gas-phase electron–PCl$_{5}$ collision process yielding the PCl$_{4}$⁺ fragment ion, a neutral Cl atom and 2 free electrons by CCSD(T)//ωB97X-D3(BJ) (remark: not checked against measurements) → thermochemical threshold at 0 K 9.20 eV
MoAl$_{12}$ [Im$\bar{3}$, cubic], r2SCAN structure by LAK → mean Fermi velocity v$_{F}$ 6.42 ×10⁵ m/s
monoclinic HfO$_{2}$, Au atom occupying a Hf lattice site, net spin 1 μB at charge +2 and 0 μB at charge +1 by HSE06 (remark: the host also self-traps holes; from an extrapolated curve; such barriers missed their lab check, and real ones can be far lower) → Marcus-theory energy barrier to hole capture, initial charge +1 0.15 eV
clean Mo(110), surface Mo atom (bonded to 10 Mo, and to O and Cu of the adsorbate; 0.1 Å above the adsorbate-free surface's top heavy atom) beside the adsorbed product of the step Cu(acac)2 → Cu(acac)* + acac*, coverage 0.89 per nm² by r2SCAN on r2SCAN+rVV10 geometries (remark: the product may have lower forms) → Bader charge on Mo in the ground state 0.36 e, Bader charge on Mo in the core-hole state, including the charge of the hole -0.10 e
clean NiAl(110), reacted SiMeCl3 (split into CH3Cl2Si (on Ni) and Cl (on Al and Ni)), coverage 1.08 per nm² by r2SCAN on r2SCAN+rVV10 geometries (remark: other products may be lower) → work function after adsorption 4.60 eV
C14 Laves phase Mg$_{2}$Cu$_{3}$Si, (10-10) top surface, current along [-12-10], single crystal with fully diffuse surfaces by r2SCAN + a Boltzmann size-effect model (remark: not checked against measurements; its bulk resistivity comes from a calculation that missed its lab check) → ρ(295 K) of a square wire, w = h = 5 nm 33.7 μΩ·cm, ρ(295 K) of a square wire, w = h = 10 nm 23.3 μΩ·cm, ρ(295 K) of a square wire, w = h = 20 nm 17.2 μΩ·cm
(101)-oriented α-cristobalite SiO$_{2}$ with a single-silanol surface concentration of 4.9 × 10¹⁴ cm⁻², O atom (in CH3Cl3MoO; bonded to C and Mo) of the adsorbed product of the step O-MoCl4* + MeOH → O-MoCl3(OMe)* + HCl (earlier: MoCl5 binds at O-H and loses Cl as HCl), coverage 0.61 per nm² by r2SCAN+rVV10 (remark: the product may have lower forms) → O–C bond length 1.40 Å, O–Mo bond length 1.81 Å, z coordinate relative to the highest non-hydrogen atom of the slab without adsorbate 2.4 Å
gaseous WClBr4, name: tetrabromochlorotungsten by ωB97M-V//ωB97X-D3(BJ) (remark: not checked against measurements; far from the other functionals) → first vertical ionization energy 8.74 eV, adiabatic ionization energy (AIE) 8.58 eV, EA (adiabatic) 3.71 eV, negative-ion vertical detachment energy 3.84 eV